Calculated properties

| Crystal | Symmetry | System | Method | Result |
|---|---|---|---|---|
| face-centered cubic platinum | - | -0.8% (001) biaxial strain | DFT-PBE | density of states within about 0.2 eV of the Fermi level 1.749 states/eV per atom; mean Fermi velocity 4.373 10⁵ m/s; energy relative to the unstrained cell 1.584 meV/atom; mean in-plane stress, positive in tension -2.200 GPa |
| L12 yttrium trialuminide | - | - | PBEsol+SOC | density of states within about 0.2 eV of the Fermi level 0.338 states/eV per atom; mean Fermi velocity 7.371 10⁵ m/s |
| Cr1 Ga1 P1 | P-62m, #189 | - | DFT-PBE | density of states within about 0.2 eV of the Fermi level 0.710 states/eV per atom; spin polarisation near the Fermi level -1.50 %; largest spin moment on one atom 0.810 μB |
| Nb2 P4 Ta1 W1 | Amm2, #38 | same cell size and shape as TaWMo2P4 | revTPSS | density of states within about 0.2 eV of the Fermi level 0.286 states/eV per atom |